DFT results

formula; space group; case; functional; remark; result
SrSb2(0 1 0); P21/m; slab thickness = 8.7 Å; DFT-PBEsol; -; "mean distance to the nearest neighbour 2.987 Å; distance between the film's outermost nuclei 6.954 Å; shortest distance between two atoms 2.824 Å"
Rb2O; R-3m; (11-20) surface, 8.3 Å film; DFT-PBEsol; -; "mean distance to the nearest neighbour 2.549 Å; distance between the film's outermost nuclei 6.544 Å; shortest distance between two atoms 2.489 Å"
trihafnium tetranitride(0 0 1); C2/m; slab thickness = 5.4 Å; DFT-HSE06; -; "mean distance to the nearest neighbour 2.060 Å; distance between the film's outermost nuclei 3.603 Å; shortest distance between two atoms 2.014 Å"
Zr3O2(10-11); R-3c; slab thickness = 11.5 Å; DFT-r2SCAN; -; "mean distance to the nearest neighbour 2.199 Å; distance between the film's outermost nuclei 10.44 Å; shortest distance between two atoms 2.093 Å"
Sn4Au5(0 0 1); I4/m; slab thickness = 8.1 Å; DFT-PBEsol; -; "mean distance to the nearest neighbour 2.709 Å; distance between the film's outermost nuclei 7.418 Å; shortest distance between two atoms 2.674 Å"
WV(1 1 1); Fd-3m; slab thickness = 14.1 Å; DFT-r2SCAN; -; "mean distance to the nearest neighbour 2.548 Å; distance between the film's outermost nuclei 12.77 Å; shortest distance between two atoms 2.383 Å"
Co3AuSn2; P-3m1; (10-10) surface, 14.9 Å film; DFT-r2SCAN; -; "mean distance to the nearest neighbour 2.614 Å; distance between the film's outermost nuclei 14.14 Å; shortest distance between two atoms 2.553 Å"
SrCsSbBr6(11-20); P312; slab thickness = 11.4 Å; DFT-r2SCAN; -; "mean distance to the nearest neighbour 2.873 Å; distance between the film's outermost nuclei 10.44 Å; shortest distance between two atoms 2.599 Å"
GaNb(0 0 1); I41/amd; slab thickness = 14.8 Å; DFT-r2SCAN; -; "mean distance to the nearest neighbour 2.598 Å; distance between the film's outermost nuclei 12.31 Å; shortest distance between two atoms 2.481 Å"
Al4Ni2PtRu(1 1 0); P4mm; slab thickness = 8.5 Å; DFT-r2SCAN; -; "mean distance to the nearest neighbour 2.476 Å; distance between the film's outermost nuclei 6.585 Å; shortest distance between two atoms 2.364 Å"
In2Au2Ni3(0001); R-3m; slab thickness = 13.3 Å; DFT-r2SCAN; -; "mean distance to the nearest neighbour 2.547 Å; distance between the film's outermost nuclei 11.74 Å; shortest distance between two atoms 2.530 Å"
Hg2Yb(10-11); P6/mmm; slab thickness = 10.6 Å; DFT-r2SCAN; -; "mean distance to the nearest neighbour 2.977 Å; distance between the film's outermost nuclei 8.885 Å; shortest distance between two atoms 2.834 Å"
MgNi2Al; Fm-3m; (110) surface, 4.1 Å film; DFT-r2SCAN; -; "mean distance to the nearest neighbour 2.466 Å; distance between the film's outermost nuclei 2.952 Å; shortest distance between two atoms 2.435 Å"
hexagonal cesium trichlorovanadate(II); -; (11-20) surface plane, slab thickness = 14.4 Å; DFT-HSE06; not the ground state; "mean distance to the nearest neighbour 2.692 Å; distance between the film's outermost nuclei 14.12 Å; shortest distance between two atoms 2.456 Å"
NiRhLaP2(1 0 0); P4/nmm; slab thickness = 12.2 Å; DFT-r2SCAN; -; "mean distance to the nearest neighbour 2.426 Å; distance between the film's outermost nuclei 10.82 Å; shortest distance between two atoms 2.157 Å"
CuLa3O6(1 1 0); P2/m; slab thickness = 9.5 Å; DFT-HSE06; -; "mean distance to the nearest neighbour 2.072 Å; distance between the film's outermost nuclei 8.084 Å; shortest distance between two atoms 1.820 Å"
calcium orthosilicate(0 0 1); C2/c; slab thickness = 5.9 Å; DFT-HSE06; -; "mean distance to the nearest neighbour 1.816 Å; distance between the film's outermost nuclei 4.861 Å; shortest distance between two atoms 1.622 Å"
CoSnGe(1 1 0); F-43m; slab thickness = 14.5 Å; DFT-r2SCAN; -; "mean distance to the nearest neighbour 2.514 Å; distance between the film's outermost nuclei 12.87 Å; shortest distance between two atoms 2.397 Å"
PdLaMg(10-10); P-62m; slab thickness = 13.2 Å; DFT-r2SCAN; -; "mean distance to the nearest neighbour 2.871 Å; distance between the film's outermost nuclei 11.97 Å; shortest distance between two atoms 2.699 Å"
Zr2CSi(1 0 0); Pmn21; slab thickness = 6.4 Å; DFT-PBEsol; -; "mean distance to the nearest neighbour 2.138 Å; distance between the film's outermost nuclei 4.798 Å; shortest distance between two atoms 1.944 Å"
SrYZn2Ga2; P-3m1; (11-20) surface, 4.4 Å film; DFT-r2SCAN; -; "mean distance to the nearest neighbour 2.727 Å; distance between the film's outermost nuclei 3.176 Å; shortest distance between two atoms 2.505 Å"
AgLiC2(11-20); P-6m2; slab thickness = 7.5 Å; DFT-r2SCAN; -; "mean distance to the nearest neighbour 1.674 Å; distance between the film's outermost nuclei 6.147 Å; shortest distance between two atoms 1.239 Å"
AgCuIn2S4; I-42m; (100) surface, 14.1 Å film; DFT-r2SCAN; -; "mean distance to the nearest neighbour 2.358 Å; distance between the film's outermost nuclei 14.71 Å; shortest distance between two atoms 2.220 Å"
SnPtSc; -; film, in (110) orientation,, ca. 9 Å thick, outermost platinum exchanged for nickel; DFT-PBEsol; -; "mean distance to the nearest neighbour 2.552 Å; height between the outermost atoms 6.420 Å; distance from a replaced site to the nearest atom of the rest of the film 2.477 Å"